Calculations on AgCuCdGeSe₄ (I-4) with r2SCAN+rVV10 (remark: without LO-TO splitting) yield a top optical phonon of 266 cm⁻¹.

With r2SCAN+U, we obtain for FeIn2TeO8 (Cmmm) (remark: without LO-TO splitting) a top optical phonon of 782 cm⁻¹.

With r²SCAN, we obtain for CaZn₂(O₂)(PO₄)₂ (C2/c) (remark: without LO-TO splitting) a top optical phonon of 1611 cm⁻¹.

Calculations on SrFe₂O(BO₃)₂ (R32) with r2SCAN+U (remark: without LO-TO splitting) yield a top optical phonon of 1239 cm⁻¹.

Calculations on Ba₂PtO₃ (Immm) with r²SCAN (remark: has imaginary modes; without LO-TO splitting) yield a top optical phonon of 534 cm⁻¹.

Calculations on YbCdSn (P-62m) with r²SCAN (remark: without LO-TO splitting) yield a top optical phonon of 148 cm⁻¹.

With r²SCAN, we obtain for K2Ti(IO3)6 (R-3) (remark: without LO-TO splitting) a top optical phonon of 838 cm⁻¹.

Calculations on CdZnSn₂As₄ (I-4) with r2SCAN+rVV10 (remark: without LO-TO splitting) yield a top optical phonon of 236 cm⁻¹.

Calculations on V₉S₈ (P1) with r2SCAN+U (remark: without LO-TO splitting) yield a top optical phonon of 385 cm⁻¹.

With r²SCAN, we obtain for Cr23C6-type Hf₃Ni₂₀B₆ (remark: without LO-TO splitting) a top optical phonon of 535 cm⁻¹.

Calculations on B8O (Pm) with r²SCAN (remark: without LO-TO splitting) yield a top optical phonon of 1167 cm⁻¹.

Calculations on Na₃Ca₃AlSb₄ (P6₃mc) with r2SCAN+rVV10 (remark: without LO-TO splitting) yield a top optical phonon of 322 cm⁻¹.

Calculations on Ba₂BiScO₆ (Fm-3m) with r²SCAN (remark: without LO-TO splitting) yield a top optical phonon of 713 cm⁻¹.

With r²SCAN, we obtain for clinopyroxene CaMgGe₂O₆ (remark: without LO-TO splitting) a top optical phonon of 867 cm⁻¹.

With r2SCAN+rVV10, we obtain for CsPuCl₆ (P-31c) (remark: has imaginary modes; without LO-TO splitting) a top optical phonon of 331 cm⁻¹.

Calculations on Cu₃NbTeSe₃ (R3m) with r²SCAN (remark: without LO-TO splitting) yield a top optical phonon of 313 cm⁻¹.

With r²SCAN, we obtain for Fe7Ir (Im-3m) (remark: without LO-TO splitting) a top optical phonon of 310 cm⁻¹.

With r²SCAN, we obtain for Ba(AsF₆)F (P-1) (remark: without LO-TO splitting) a top optical phonon of 704 cm⁻¹.

Calculations on Sr₃Lu₂O₆ (I4/mmm) with r²SCAN (remark: has imaginary modes; without LO-TO splitting) yield a top optical phonon of 632 cm⁻¹.

With r2SCAN+rVV10, we obtain for Rb₂CeSc₂S₆ (C2/m) (remark: without LO-TO splitting) a top optical phonon of 319 cm⁻¹.

With r2SCAN+rVV10, we obtain for Y2Te3 (Fddd) (remark: without LO-TO splitting) a top optical phonon of 191 cm⁻¹.

Calculations on NaYP₂O₇ (P2₁) with r²SCAN (remark: without LO-TO splitting) yield a top optical phonon of 1201 cm⁻¹.

With r2SCAN+rVV10, we obtain for Nd₃S₂Br₅ (Pnma) (remark: without LO-TO splitting) a top optical phonon of 312 cm⁻¹.

With r²SCAN, we obtain for ZnInGaS₄ (I-4) (remark: without LO-TO splitting) a top optical phonon of 351 cm⁻¹.